Computed values

orthorhombic NiTiGe (space group Pnma, No. 62), neutral germanium vacancy (V(Ge)), supercell size: 24 atoms, reference: pure elements by GGA-PBEsol -> formation energy 3.62 eV
ZrHf2SeS5, neutral selenium on the sulfur site (Se(S)) (site 2 of 3) in a sheet, supercell size: 36 atoms, reference: pure elements by GGA-PBE (remark: doubtful: it includes the strain energy of another functional's geometry) -> formation energy 0.39 eV
cubic ZrN, neutral oxygen at an interstitial site (O(i)), nitrogen-rich, 32 atoms/cell by GGA-PBEsol (remark: doubtful: it includes the strain energy of another functional's geometry) -> formation energy -0.65 eV
rhombohedral Co4GeSi3 (space group R3, No. 146), neutral silicon on the germanium site (Si(Ge)), supercell size: 32 atoms, reference: pure elements by LAK (remark: doubtful: it includes the strain energy of another functional's geometry) -> formation energy -0.94 eV
monoclinic SnGe4SeTe4 (space group Cm, No. 8), neutral selenium on the germanium site (Se(Ge)) (site 3 of 4), supercell size: 30 atoms, reference: pure elements by r²SCAN+rVV10 (remark: doubtful) -> formation energy 0.97 eV
triclinic SiSn (space group P1, No. 1), neutral tin vacancy (V(Sn)) (site 1 of 6), silicon-rich, 24 atoms/cell by GGA-PBEsol (remark: doubtful) -> formation energy 1.55 eV
monoclinic CoCl2 (space group C2/m, No. 12), neutral cobalt vacancy (V(Co)), cobalt-rich, 36 atoms/cell by r²SCAN (remark: doubtful: it includes the strain energy of another functional's geometry) -> formation energy 3.08 eV
hexagonal Al6YLa (space group P-6m2, No. 187), neutral interstitial aluminum (Al(i)), supercell size: 48 atoms, reference: pure elements by GGA-PBEsol -> formation energy 2.25 eV
Ge3SSeTe (space group P3m1), neutral S vacancy, 24-atom cell, from the pure elements by GGA-PBEsol -> formation energy 2.39 eV
trigonal ZnMg2O3 (space group P-3m1, No. 164), neutral hydrogen at an interstitial site (H(i)), supercell size: 48 atoms, reference: pure elements by GGA-PBEsol -> formation energy 2.78 eV
monoclinic Ta2ZrC3 (space group P2/m, No. 10), neutral tantalum vacancy (V(Ta)) (site 3 of 3), supercell size: 24 atoms, reference: pure elements by GGA-PBEsol -> formation energy 6.26 eV
YLuSe2F2 (space group R-3m), neutral Lu vacancy, 24-atom cell, from the pure elements by GGA-PBE (remark: doubtful) -> formation energy 7.67 eV
orthorhombic Mg2SeTe (space group Pmn2_1, No. 31), neutral selenium on the tellurium site (Se(Te)), supercell size: 32 atoms, reference: pure elements by LDA (remark: doubtful: it includes the strain energy of another functional's geometry) -> formation energy -0.66 eV
CdTe, neutral cadmium vacancy (V(Cd)), cadmium-rich, 32 atoms/cell by MACE-MPA-0 (machine-learned potential) -> formation energy 1.29 eV
monoclinic AlGa3Mg2O8 (space group Cm, No. 8), neutral gallium vacancy (V(Ga)) (4-fold site), supercell size: 28 atoms, reference: pure elements by PBE+D3 (remark: doubtful: it includes the strain energy of another functional's geometry) -> formation energy 8.93 eV
ZrNbCN (space group P4/mmm), neutral O interstitial, 32-atom cell, from the pure elements by r²SCAN -> formation energy 0.66 eV